DFT results

Within r2SCAN, cubic ordered Mg₀.₁₂₅Zn₀.₈₇₅ [Fm-3m, No. 225] is found to have a DOS(EF) of 0.29 per eV per atom.